DFT results

formula	case	theory	remark	result
clean TiN (100) facet	MoO2Cl2 adsorbed on a full inhibitor layer of bis(dimethylamino)dimethylsilane (bound by SiMe2(NMe2)2 → SiC4H12N* + C2H6N*; 1.1 per nm²), supercell area of 1.78 nm²	transition-state theory on optB88-vdW//r²SCAN+rVV10	not checked against measurements; with estimated vibrations	Arrhenius activation energy of molecular desorption (400 °C) 3.59 eV; log10 of the rate constant of molecular desorption in s⁻¹ (250 °C) -15.5; log10 of the rate constant of molecular desorption in s⁻¹ (400 °C) -7.8; log10 of the rate constant of molecular desorption in s⁻¹ (550 °C) -2.9
AlN(0001) fully covered by NH2 and NH3 in a 3:1 ratio, one per top Al site	trimethoxy(propyl)silane adsorbed, supercell area of 1.00 nm²	transition-state theory on HSE06-D3(BJ)//r²SCAN+rVV10	not checked against measurements; the polar slab has an unscreened field	Arrhenius activation energy of molecular desorption (250 °C) 0.70 eV; log10 of the rate constant of molecular desorption in s⁻¹ (150 °C) 9.8; log10 of the rate constant of molecular desorption in s⁻¹ (250 °C) 11.5; log10 of the rate constant of molecular desorption in s⁻¹ (350 °C) 12.5
amorphous Al2O3 with 7.2 OH per nm²	RuO4 adsorbed, 1.11 nm² cell	transition-state theory on ωB97M-V//r²SCAN+rVV10	not checked against measurements; includes a surface proton's move; one patch of a glass that a learned potential made; the slab has a lower form	Arrhenius activation energy of molecular desorption (250 °C) 0.71 eV; log10 of the rate constant of molecular desorption in s⁻¹ (150 °C) 7.4; log10 of the rate constant of molecular desorption in s⁻¹ (250 °C) 9.1; log10 of the rate constant of molecular desorption in s⁻¹ (350 °C) 10.2; log10 of the rate constant of molecular desorption in s⁻¹ (450 °C) 10.9
H-terminated Si(100)-(2×1), one H per surface dimer atom	tricarbonyl(trimethylenemethane)ruthenium adsorbed on a full inhibitor layer of butylphosphonic acid (bound by BuPO3H2 + H* → PC4H10O3* + H2; 5.1 per nm²), less one molecule per cell,, supercell area of 1.18 nm²	transition-state theory on optB88-vdW//r²SCAN+rVV10	not checked against measurements; with estimated vibrations	Arrhenius activation energy of molecular desorption (250 °C) 0.68 eV; log10 of the rate constant of molecular desorption in s⁻¹ (150 °C) 9.5; log10 of the rate constant of molecular desorption in s⁻¹ (250 °C) 11.0; log10 of the rate constant of molecular desorption in s⁻¹ (350 °C) 12.1